{"formula": "CrTiO5", "sg": "P4/n", "xc": "r2SCAN", "enthalpy of formation [eV/atom]": -2.35}
{"formula": "CsIO2F2", "sg": "Cmcm", "xc": "r2SCAN+rVV10", "wavenumber of the lowest optical phonon at the Γ point [cm⁻¹]": -32, "highest optical phonon frequency for q → 0 including the nonanalytic term [cm⁻¹]": 862}
{"formula": "silver bismuth selenide", "sg": "I41/amd", "xc": "r2SCAN+rVV10", "total magnetic moment per atom [μB per atom]": 0.00}
{"formula": "Na2HgTiO4", "sg": "P2/c", "xc": "r2SCAN", "bulk modulus B [GPa]": 77}